Calculated properties

| Compound | Case | Functional | Remark | Result |
|---|---|---|---|---|
| a-SiO2 with a surface OH coverage of 4.1 per nm² | reaction O-H* + Mo(C6H6)2 → O-Mo(C6H6)(C6H6·H)* at a full inhibitor layer of bis(dimethylamino)dimethylsilane (bound by SiMe2(NMe2)2 + H* → SiC4H12N* + C2H7N; 2.1 per nm²), 1.45 nm² cell, gas at 10 Pa | transition-state theory on rev-vdW-DF2//r2SCAN+rVV10 | not checked against measurements; a structure isn't fully relaxed; one patch of a glass that a learned potential made; the product can fall back, so it assumes a further step that takes 1 s; the slab has a lower form; with estimated vibrations | log10 of the site-normalised net rate (s⁻¹) at 150 °C, parallel reactions not considered -29.6; log10 of the site-normalised net rate (s⁻¹) at 250 °C, parallel reactions not considered -26.7; log10 of the site-normalised net rate (s⁻¹) at 350 °C, parallel reactions not considered -24.7 |
| a-Si3N4 with an areal density of 4.3 per nm² for NH2 and 4.3 per nm² for NH | reaction C5H7O2* + H* → Hacac at a full inhibitor layer of acetylacetone (enol) (bound by Hacac + NH2* → C5H7O2* + NH3; 3.4 per nm²), 1.16 nm² cell | transition-state theory on rev-vdW-DF2//r2SCAN+rVV10 | r2SCAN+rVV10 missed its lab check on layers' densities and losses; a higher saddle may lie on the way; from a constrained structure, not a true saddle; its edge-sharing tetrahedra may be unusually reactive; one patch of a glass that a learned potential made; the loss may only thin the layer; the product isn't quite the equation's; the slab has a lower form; with estimated vibrations | log10 of the site-normalised net rate (s⁻¹) at 150 °C, parallel reactions not considered -30.7; log10 of the site-normalised net rate (s⁻¹) at 250 °C, parallel reactions not considered -22.3; log10 of the site-normalised net rate (s⁻¹) at 350 °C, parallel reactions not considered -16.5; log10 of the site-normalised net rate (s⁻¹) at 450 °C, parallel reactions not considered -12.4 |